First-principles data

NaAg<sub>2</sub>ICl<sub>8</sub> (No. 10) / r²SCAN+rVV10 / field gradient Vzz (Na) 1.70 ×10²¹ V/m² / field gradient's asymmetry (Na) 0.04 / quadrupole coupling size (Na) 4.27 MHz / highest NQR line (Na) 2.13 MHz / field gradient Vzz (Ag) -5.98 ×10²¹ V/m² / field gradient's asymmetry (Ag) 0.57
CaZnZr2N4 (Cmcm) / r2SCAN / field gradient Vzz (Ca) 2.43 ×10²¹ V/m² / field gradient's asymmetry (Ca) 0.07 / quadrupole coupling size (Ca) 2.40 MHz / highest NQR line (Ca) 0.513 MHz / field gradient Vzz (Zn) -1.61 ×10²¹ V/m² / field gradient's asymmetry (Zn) 0.69
Ti4AgIn (Cmmm) / r2SCAN / field gradient Vzz (Ag) -11.1 ×10²¹ V/m² / field gradient's asymmetry (Ag) 0.02 / field gradient Vzz (In) -13.7 ×10²¹ V/m² / field gradient's asymmetry (In) 0.03 / quadrupole coupling size (In) 255 MHz / highest NQR line (In) 42.5 MHz
TiPd<sub>5</sub>Cu<sub>2</sub> (No. 55) / r2SCAN / field gradient Vzz (Ti) 2.39 ×10²¹ V/m² / field gradient's asymmetry (Ti) 0.75 / quadrupole coupling size (Ti) 14.3 MHz / highest NQR line (Ti) 2.87 MHz / field gradient Vzz (Cu) -1.91 ×10²¹ V/m² / field gradient's asymmetry (Cu) 0.24
La<sub>3</sub>SnN (No. 194) / r²SCAN+rVV10 / field gradient Vzz (La) 9.85 ×10²¹ V/m² / field gradient's asymmetry (La) 0.25 / quadrupole coupling size (La) 49.1 MHz / highest NQR line (La) 10.4 MHz / field gradient Vzz (Sn) 0.22 ×10²¹ V/m² / field gradient's asymmetry (Sn) 0.00
BaRhBiSb (No. 63) / r²SCAN+rVV10 / field gradient Vzz (Bi) -60.9 ×10²¹ V/m² / field gradient's asymmetry (Bi) 0.52 / quadrupole coupling size (Bi) 621 MHz / highest NQR line (Bi) 101 MHz / field gradient Vzz (Sb) -16.9 ×10²¹ V/m² / field gradient's asymmetry (Sb) 0.14
Ba3Sr3Sb4As2 (P-62m) / r²SCAN+rVV10 / field gradient Vzz (Ba) -3.81 ×10²¹ V/m² / field gradient's asymmetry (Ba) 0.35 / quadrupole coupling size (Ba) 21.7 MHz / highest NQR line (Ba) 11.1 MHz / field gradient Vzz (Sr) -1.48 ×10²¹ V/m² / field gradient's asymmetry (Sr) 0.88
YScNi<sub>2</sub>Ga<sub>2</sub> (No. 164) / r2SCAN / field gradient Vzz (Ni) 5.20 ×10²¹ V/m² / field gradient's asymmetry (Ni) 0.00 / quadrupole coupling size (Ni) 20.4 MHz / highest NQR line (Ni) 10.2 MHz / field gradient Vzz (Ga) 11.9 ×10²¹ V/m² / field gradient's asymmetry (Ga) 0.00
Ge<sub>2</sub>TeSe (No. 166) / r2SCAN / field gradient Vzz (Ge) -0.048 ×10²¹ V/m² / field gradient's asymmetry (Ge) 0.00 / quadrupole coupling size (Ge) 0.225 MHz / highest NQR line (Ge) 0.038 MHz / field gradient Vzz (Te) 4.37 ×10²¹ V/m² / field gradient's asymmetry (Te) 0.00
HfFeZn<sub>2</sub> (No. 63) / r2SCAN / field gradient Vzz (Zn) 3.26 ×10²¹ V/m² / field gradient's asymmetry (Zn) 0.15 / quadrupole coupling size (Zn) 9.61 MHz / highest NQR line (Zn) 2.87 MHz
YMgZn2Ga2 (P-3m1) / r2SCAN / field gradient Vzz (Y) 0.58 ×10²¹ V/m² / field gradient's asymmetry (Y) 0.00 / field gradient Vzz (Mg) -0.41 ×10²¹ V/m² / field gradient's asymmetry (Mg) 0.00 / quadrupole coupling size (Mg) 1.97 MHz / highest NQR line (Mg) 0.590 MHz
Y2ScIn2 (Immm) / r2SCAN / field gradient Vzz (In) 8.42 ×10²¹ V/m² / field gradient's asymmetry (In) 0.99 / quadrupole coupling size (In) 157 MHz / highest NQR line (In) 24.0 MHz